crystal	method	remark	k_min(300 K) in the Cahill-Pohl model [W/(m·K)]	high-temperature minimum thermal conductivity (Cahill model) [W/(m·K)]	vL [km/s]	shear sound velocity [km/s]
a-Ge–Te–Se (22 at.% Ge, 23 at.% Te and 55 at.% Se)	r²SCAN+rVV10	a learned potential made the glass; its conductivities tend to be high	0.24	0.24	2.11	1.13
a-Si-Sr-Mg-O-N (cation ratio Si:Sr:Mg = 79:16:5, N/(N+O) = 0.54)	r²SCAN+rVV10	a learned potential made the glass	1.2	1.5	7.12	4.14
amorphous Al55La29Nb16 oxide	r²SCAN+rVV10	a learned potential made the glass	1.0	1.1	5.55	2.89
a-Ge0.55Ta0.45Ox	r²SCAN+rVV10	a learned potential made the glass	0.76	0.82	3.97	2.27
amorphous Si15Ge12Se73	r²SCAN+rVV10	a learned potential made the glass; its conductivities tend to be high	0.26	0.26	2.20	1.18
a-Al0.46La0.38Hf0.16Ox	r²SCAN+rVV10	a learned potential made the glass	0.91	1.0	5.18	2.63
a-Sn0.66Si0.2Mg0.14Ox	r²SCAN+rVV10	a learned potential made the glass	1.0	1.1	5.37	2.87
amorphous hafnium titanium oxide (Ti/(Hf+Ti) = 0.45)	r²SCAN+rVV10	a learned potential made the glass	0.98	1.1	5.07	2.63
amorphous Nb50Zr50 oxide	r²SCAN+rVV10	a learned potential made the glass	0.97	1.1	5.38	2.80
a-Ta0.31Ge0.3Si0.24Nb0.15Ox	r²SCAN+rVV10	a learned potential made the glass; the cells have voids	0.74	0.79	4.00	2.34
a-Si:H (5 at.% H, 2.312 g/cm3)	r²SCAN+rVV10	a learned potential made the glass	1.1	1.3	7.70	4.40
a-Si-Y-Al-O-N (cation ratio Si:Y:Al = 72:21:7, N/(N+O) = 0.72)	r²SCAN+rVV10	a learned potential made the glass	1.3	1.7	7.68	4.31
a-Al0.74Hf0.16Lu0.1Ox	r²SCAN+rVV10	a learned potential made the glass	1.2	1.4	6.11	3.26
a-InSiOx (In:Si = 91:9)	r²SCAN+rVV10	a learned potential made the glass	0.88	0.98	4.93	2.45
a-Ti0.61La0.39Ox	r²SCAN+rVV10	a learned potential made the glass	0.97	1.1	5.48	2.79
a-Ag–P–Te–Se (13 at.% Ag, 9 at.% P, 73 at.% Te and 5 at.% Se)	r²SCAN+rVV10	a learned potential made the glass; its conductivities tend to be high	0.27	0.27	2.41	1.25
a-As–Sb–Se (14 at.% As, 36 at.% Sb and 50 at.% Se)	r²SCAN+rVV10	a learned potential made the glass; its conductivities tend to be high	0.26	0.27	2.24	1.20
a-In0.41Sn0.23Ga0.19W0.17Ox	r²SCAN+rVV10	a learned potential made the glass	0.87	0.96	4.69	2.42
a-Si–Te–Se (12 at.% Si, 82 at.% Te and 6 at.% Se)	r²SCAN+rVV10	a learned potential made the glass; its conductivities tend to be high	0.23	0.23	2.16	1.17
a-SiB2N3H4 (1.727 g/cm3)	r²SCAN+rVV10	a learned potential made the glass	1.4	1.7	6.49	3.59
a-Sb–Te–Se (47 at.% Sb, 24 at.% Te and 29 at.% Se)	r²SCAN+rVV10	a learned potential made the glass; its conductivities tend to be high	0.25	0.25	2.26	1.20
amorphous Hf34Al31Si29La6 oxynitride with 13% N	r²SCAN+rVV10	a learned potential made the glass	1.0	1.2	5.55	3.04
a-Ge–Si–Te–Se (25 at.% Ge, 8 at.% Si, 14 at.% Te and 53 at.% Se)	r²SCAN+rVV10	a learned potential made the glass; its conductivities tend to be high	0.27	0.28	2.32	1.31
amorphous Al75Si25 oxide	r²SCAN+rVV10	a learned potential made the glass	1.4	1.8	7.59	4.30